When a nitrogen–zinc defect pair (N_Si–Zn_Si) in Si (charge 0, spin 1/2, about Cs symmetry, nucleus: Si with 3 Si at 2.32 to 2.36 Å and 1 Zn at 2.48 Å, with the most spin, mean of 2 alike) is calculated with DD-PBE0 on HSE06 geometries, the net spin on the atom (in its Voronoi cell) is 0.147 electrons.